Computed values

r2SCAN+rVV10 with HSE06 band edges predicts that the tetragonal In (101)/trigonal Ag$_2$BaS$_2$ (0001) contact (remark: this method failed a lab check: a barrier's change between two metals on one substrate) has a Schottky barrier height for electrons of 0.50 eV and a Schottky barrier height for holes of 1.49 eV.
r2SCAN with HSE06 band edges gives Zr$_3$Si$_2$/Si (001), with C segregation (remark: this method failed its lab check) a Schottky barrier height for electrons of 0.20 eV and a Schottky barrier height for holes of 0.92 eV.
r2SCAN with HSE06 band edges predicts that Mo$_3$S$_4$/Si (110) (remark: this method failed its lab check) has a Schottky barrier height for electrons of 0.18 eV and a Schottky barrier height for holes of 0.94 eV.
r2SCAN with HSE06 band edges predicts that NbN on Si(111) (remark: this method failed its lab check) has a Schottky barrier height for electrons of 0.62 eV and a Schottky barrier height for holes of 0.50 eV.
r2SCAN with HSE06 band edges gives Sc5Si3 on Si(111), with segregated Mg (remark: this method failed its lab check) a Schottky barrier height for electrons of 0.21 eV and a Schottky barrier height for holes of 0.91 eV.
r2SCAN+rVV10 with HSE06 band edges predicts that the TaSe$_2$/monolayer α-In$_2$Se$_3$ (octahedral In down) contact (remark: this method failed a lab check: a barrier's change between two contacts, against spectra) has a Schottky barrier height for electrons of 0.245 eV and a Schottky barrier height for holes of 1.292 eV.
r2SCAN+rVV10 with HSE06 band edges gives the rhombohedral Bi$_3$Se$_4$ (0001)/cubic SiGe (110) contact (remark: this method failed a lab check: a barrier's change between two metals on one substrate) a Schottky barrier height for electrons of 0.80 eV and a Schottky barrier height for holes of 0.20 eV.
r2SCAN+rVV10 with HSE06 band edges gives the NbAs2(10-1)/Rb2PtCl6(111) contact (remark: this method failed a lab check: a barrier's change between two metals on one substrate) a Schottky barrier height for electrons of 0.64 eV and a Schottky barrier height for holes of 2.37 eV.
r2SCAN with HSE06 band edges gives Pd$_3$Sn/InGaAs$_2$ (001) (remark: this method failed its lab check) a Schottky barrier height for electrons of 0.00 eV and a Schottky barrier height for holes of 0.52 eV.
r2SCAN with HSE06 band edges predicts that HfPd$_3$/GaAs (001) (remark: this method failed its lab check) has a Schottky barrier height for electrons of 0.72 eV and a Schottky barrier height for holes of 0.50 eV.
r2SCAN with hybrid band edges predicts that the InAlAs$_2$–Si$_{0.9}$Sc$_{0.1}$O$_{1.95}$ interface (remark: a learned potential made the glass; this method failed its lab check) has a conduction band discontinuity ΔE$_c$ (positive if higher in Si$_{0.9}$Sc$_{0.1}$O$_{1.95}$) of 3.291 eV and a valence band discontinuity ΔE$_v$ (positive if higher in InAlAs$_2$) of 4.475 eV.
r2SCAN+rVV10 with HSE06 band edges predicts that the tetragonal Ni$_3$P (101)/tetragonal TeO$_2$ (101) contact (remark: this method failed a lab check: a barrier's change between two metals on one substrate) has a Schottky barrier height for electrons of 2.13 eV and a Schottky barrier height for holes of 1.99 eV.